DFT results

tetragonal ScGe2TaO8 [I-4m2, No. 119] | r2SCAN meta-GGA | Vzz(Sc): 5.85 ×10²¹ V/m² | EFG asymmetry parameter η at the Sc site: 0.00 | size of the Sc NMR quadrupolar coupling CQ: 31.1 MHz | highest zero-field quadrupole resonance frequency of the Sc nuclei: 6.67 MHz | Vzz(Ta): 17.1 ×10²¹ V/m² | EFG asymmetry parameter η at the Ta site: 0.00
aluminate sodalite Cd4Al6O12Te | r2SCAN meta-GGA | Vzz(O): -4.29 ×10²¹ V/m² | EFG asymmetry parameter η at the O site: 0.37 | size of the O NMR quadrupolar coupling CQ: 2.65 MHz | highest zero-field quadrupole resonance frequency of the O nuclei: 0.776 MHz | Vzz(Te): 0.00 ×10²¹ V/m²